First-principles data

formula; system; theory; remark; result
monoclinic P21/c Hf₀.₇₅Zr₀.₂₅O₂ with 6.25% cation-site Sc doping and 1.56% of O sites vacant for charge compensation; fully relaxed, single Hf₂₃Zr₇Sc₂O₆₃ SQS; r2SCAN+rVV10; -; "mean atomic charge of Sc from Bader analysis 2.11 e; mean atomic charge of Hf from Bader analysis 2.72 e; mean atomic charge of Zr from Bader analysis 2.68 e; mean atomic charge of O from Bader analysis -1.36 e"
antipolar orthorhombic (Pbca) ZrO2 with Sc on 6.25% of the cation sites and compensating vacancies on 1.56% of the O sites; clamped to the polar phase's (111) plane at +1% biaxial strain, in its own lowest orientation, one quasi-random Zr30Sc2O63 cell; r2SCAN+rVV10; -; "mean atomic charge of Sc from Bader analysis 2.12 e; mean atomic charge of Zr from Bader analysis 2.69 e; mean atomic charge of O from Bader analysis -1.35 e"
scandium-doped Hf₀.₅Zr₀.₅O₂ in the polar Pca2_1 phase, Sc on 6.25% of cation sites with compensating V_O on 1.56% of O sites; coherent with the (001) plane of the polar phase at +1% biaxial strain, in its own most stable orientation, one SQS supercell (Hf₁₅Zr₁₅Sc₂O₆₃); r2SCAN+rVV10; -; "mean atomic charge of Sc from Bader analysis 2.12 e; mean atomic charge of Hf from Bader analysis 2.73 e; mean atomic charge of Zr from Bader analysis 2.69 e; mean atomic charge of O from Bader analysis -1.36 e"
monoclinic P21/c HfO₂ with 6.25% cation-site Sc doping and 1.56% of O sites vacant for charge compensation; coherent with the (111) plane of the polar phase at -2% biaxial strain, in its own most stable orientation, one SQS supercell (Hf₃₀Sc₂O₆₃); r2SCAN+rVV10; the monoclinic phase is strongly distorted; "mean atomic charge of Sc from Bader analysis 2.11 e; mean atomic charge of Hf from Bader analysis 2.72 e; mean atomic charge of O from Bader analysis -1.36 e"
tetragonal ZrO₂ (P42/nmc) with cation sites 6.25% occupied by Sc and O sites 1.56% vacant for compensation and 1.56% vacant uncompensated; fully relaxed, single Zr₃₀Sc₂O₆₂ SQS; r2SCAN+rVV10; -; "mean atomic charge of Sc from Bader analysis 2.13 e; mean atomic charge of Zr from Bader analysis 2.65 e; mean atomic charge of O from Bader analysis -1.35 e"
monoclinic (P21/c) Hf0.5Zr0.5O2 with Sc on 3.12% of the cation sites and P on 3.12% of the cation sites; stress-free, one quasi-random Hf15Zr15ScPO64 cell; r2SCAN+rVV10; -; "mean atomic charge of Sc from Bader analysis 2.13 e; mean atomic charge of Hf from Bader analysis 2.72 e; mean atomic charge of Zr from Bader analysis 2.68 e; mean atomic charge of P from Bader analysis 3.84 e; mean atomic charge of O from Bader analysis -1.36 e"
tetragonal P42/nmc ZrO₂ with Sc substituting 6.25% of the cation sites and charge-compensating vacancies on 1.56% of the O sites; fully relaxed, single Zr₃₀Sc₂O₆₃ SQS; r2SCAN+rVV10; -; "mean atomic charge of Sc from Bader analysis 2.12 e; mean atomic charge of Zr from Bader analysis 2.69 e; mean atomic charge of O from Bader analysis -1.35 e"
monoclinic (P21/c) ZrO₂ with Sc on 3.12% of cation sites and Cl on 1.56% of anion sites; fully relaxed, single Zr₃₁ScO₆₃Cl SQS; r2SCAN+rVV10; -; "mean atomic charge of Sc from Bader analysis 2.08 e; mean atomic charge of Zr from Bader analysis 2.68 e; mean atomic charge of O from Bader analysis -1.34 e; mean atomic charge of Cl from Bader analysis -0.70 e"
zincblende Al₀.₆₇Sc₀.₃₃N with 18.8% Ti and 6.25% charge-compensating vacancies on the cation sublattice; fully relaxed, single Al₂₀Sc₁₆Ti₉N₄₈ SQS; r2SCAN+rVV10; -; "mean atomic charge of Sc from Bader analysis 1.89 e; mean atomic charge of Al from Bader analysis 2.48 e; mean atomic charge of Ti from Bader analysis 1.99 e; mean atomic charge of N from Bader analysis -2.04 e"
monoclinic P21/c ZrO₂ with 12.5% cation-site Sc doping and 3.12% of O sites vacant for charge compensation; fully relaxed, single Zr₂₈Sc₄O₆₂ SQS; r2SCAN+rVV10; -; "mean atomic charge of Sc from Bader analysis 2.11 e; mean atomic charge of Zr from Bader analysis 2.67 e; mean atomic charge of O from Bader analysis -1.34 e"
charge-compensated Sc-doped HfO₂, space group Pbcn (No. 60), 12.5% cation-site doping, 3.12% of O sites vacant; fully relaxed, single Hf₂₈Sc₄O₆₂ SQS; r2SCAN+rVV10; -; "mean atomic charge of Sc from Bader analysis 2.11 e; mean atomic charge of Hf from Bader analysis 2.73 e; mean atomic charge of O from Bader analysis -1.37 e"
Sc-Nb co-doped Pbcn Hf₀.₅Zr₀.₅O₂ (12.5 cat.% Sc, 12.5 cat.% Nb); fully relaxed, single Hf₁₂Zr₁₂Sc₄Nb₄O₆₄ SQS; r2SCAN+rVV10; -; "mean atomic charge of Sc from Bader analysis 2.14 e; mean atomic charge of Hf from Bader analysis 2.73 e; mean atomic charge of Zr from Bader analysis 2.70 e; mean atomic charge of Nb from Bader analysis 2.90 e; mean atomic charge of O from Bader analysis -1.33 e"
AlN (wurtzite), Sc content 33.3% of all cation sites, adjacent basal planes filled in turn by Sc; variable-cell relaxation to zero stress, Al₃₂Sc₁₆N₄₈ supercell; r2SCAN+rVV10; -; "mean atomic charge of Sc from Bader analysis 1.85 e; mean atomic charge of Al from Bader analysis 2.49 e; mean atomic charge of N from Bader analysis -2.28 e"
Sc/Nb co-doped tetragonal ZrO₂ (P42/nmc) with 12.5% Sc and 12.5% Nb on the cation sites; fully relaxed, single Zr₂₄Sc₄Nb₄O₆₄ SQS; r2SCAN+rVV10; -; "mean atomic charge of Sc from Bader analysis 2.14 e; mean atomic charge of Zr from Bader analysis 2.70 e; mean atomic charge of Nb from Bader analysis 2.85 e; mean atomic charge of O from Bader analysis -1.32 e"
scandium-doped HfO₂ in the polar Pca2_1 phase, Sc on 12.5% of cation sites with compensating V_O on 3.12% of O sites; (111) thin film under +2% biaxial strain, one quasirandom Hf₂₈Sc₄O₆₂ supercell; r2SCAN+rVV10; -; "mean atomic charge of Sc from Bader analysis 2.13 e; mean atomic charge of Hf from Bader analysis 2.72 e; mean atomic charge of O from Bader analysis -1.37 e"
monoclinic (P21/c) HfO₂ with Sc on 12.5% of cation sites and F on 6.25% of anion sites; fully relaxed, single Hf₂₈Sc₄O₆₀F₄ SQS; r2SCAN+rVV10; -; "mean atomic charge of Sc from Bader analysis 2.14 e; mean atomic charge of Hf from Bader analysis 2.72 e; mean atomic charge of O from Bader analysis -1.36 e; mean atomic charge of F from Bader analysis -0.81 e"
O-deficient Sc-doped monoclinic Hf₀.₅Zr₀.₅O₂ (P21/c), 6.25% of cations replaced by Sc, 1.56% of O sites vacant to balance the dopant and 1.56% more vacant and uncompensated; fully relaxed, single Hf₁₅Zr₁₅Sc₂O₆₂ SQS; r2SCAN+rVV10; -; "mean atomic charge of Sc from Bader analysis 2.09 e; mean atomic charge of Hf from Bader analysis 2.64 e; mean atomic charge of Zr from Bader analysis 2.68 e; mean atomic charge of O from Bader analysis -1.35 e"
non-polar orthorhombic (Pbcn) HfO2 with Sc on 6.25% of the cation sites, compensating vacancies on 1.56% of the O sites and uncompensated vacancies on 1.56% of the O sites; stress-free, one quasi-random Hf30Sc2O62 cell; r2SCAN+rVV10; -; "mean atomic charge of Sc from Bader analysis 2.12 e; mean atomic charge of Hf from Bader analysis 2.69 e; mean atomic charge of O from Bader analysis -1.37 e"
P21/c HfO₂ with 6.25% of the cations replaced by Sc and 6.25% by Ta; fully relaxed, single Hf₂₈Sc₂Ta₂O₆₄ SQS; r2SCAN+rVV10; -; "mean atomic charge of Sc from Bader analysis 2.12 e; mean atomic charge of Hf from Bader analysis 2.72 e; mean atomic charge of Ta from Bader analysis 3.04 e; mean atomic charge of O from Bader analysis -1.35 e"
antipolar orthorhombic Pbca Hf₀.₅Zr₀.₅O₂ with a scandium cation fraction of 12.5% and a compensating oxygen-vacancy concentration of 3.12% of O sites; fully relaxed, single Hf₁₄Zr₁₄Sc₄O₆₂ SQS; r2SCAN+rVV10; -; "mean atomic charge of Sc from Bader analysis 2.12 e; mean atomic charge of Hf from Bader analysis 2.72 e; mean atomic charge of Zr from Bader analysis 2.68 e; mean atomic charge of O from Bader analysis -1.36 e"
non-polar orthorhombic (Pbcn) HfO2 with Sc on 6.25% of the cation sites, compensating vacancies on 1.56% of the O sites and uncompensated vacancies on 3.12% of the O sites; fully relaxed, single Hf₃₀Sc₂O₆₁ SQS; r2SCAN+rVV10; -; "mean atomic charge of Sc from Bader analysis 2.12 e; mean atomic charge of Hf from Bader analysis 2.65 e; mean atomic charge of O from Bader analysis -1.37 e"
polar o-ZrO₂ co-doped on the cation sublattice with Sc (6.25%) and Ta (6.25%); fully relaxed, single Zr₂₈Sc₂Ta₂O₆₄ SQS; r2SCAN+rVV10; -; "mean atomic charge of Sc from Bader analysis 2.14 e; mean atomic charge of Zr from Bader analysis 2.69 e; mean atomic charge of Ta from Bader analysis 3.04 e; mean atomic charge of O from Bader analysis -1.34 e"